Computed values

## H2FeSeO5 in C2/c
GGA-PBE results
maximum local spin moment: 3.530 Bohr magnetons

## IKMgNiO6 in P312
r²SCAN results
maximum local spin moment: 1.646 Bohr magnetons

## NiO in R-3m, +3% biaxial strain in the (0001) plane, other dimensions held
GGA-PBE results
maximum local spin moment: 1.375 Bohr magnetons
E_strain: 20.31 meV atom⁻¹
mean in-plane stress σ∥ (positive = tensile): 11.46 GPa
expt.: unstrained NiO (rhombohedral, R-3m): ordered moment 2 μB (for Ni, neutron diffraction)

## Fe3O6Te in R3
PBE+U results
maximum local spin moment: 4.114 Bohr magnetons

## Li3Ni4O8Zn in R-3m
PBE+U results
maximum local spin moment: 1.600 Bohr magnetons

## Ga3Hf3Ti2 in P6_3/mcm, (0001) biaxial strain, ε∥ = +1.6%, ε⊥ = 0
r²SCAN results
maximum local spin moment: 0.573 Bohr magnetons

## Cs3KV2F12 in P-4m2
PBE+U results
maximum local spin moment: 0.980 Bohr magnetons

## HfO4V in P2_1
PBEsol+U results
maximum local spin moment: 1.090 Bohr magnetons

## CrNaO2 in C2/m, at the lattice parameters of CuCrO2
LDA+U results
maximum local spin moment: 2.644 Bohr magnetons

## Ag2MnS4Sn in I-42m
GGA-PBEsol results
maximum local spin moment: 3.985 Bohr magnetons

## Ruddlesden–Popper FFeO3Sr2, (001) biaxial strain, ε∥ = +1%, ε⊥ = 0
HSE results
maximum local spin moment: 4.172 Bohr magnetons

## AlW2VO8 in P2/c
PBE+U results
maximum local spin moment: 1.880 Bohr magnetons

## LaO3V in Pnma, AFM, alternating (110) planes
GGA-PBE results
maximum local spin moment: 1.484 Bohr magnetons
energy relative to the ferromagnetically initialized configuration: 58.02 meV per V atom
expt.: LaO3V (Pnma): ordered moment 1.2 μB (for V)

## SiTaV in Pnma
GGA-PBE results
maximum local spin moment: 0.000 Bohr magnetons

## NaVO2S in P4/mmm, on the lattice of NaTaO2S
WC results
maximum local spin moment: 0.000 Bohr magnetons

## Bi2MnS4, 2D slab
revTPSS results
maximum local spin moment: 4.274 Bohr magnetons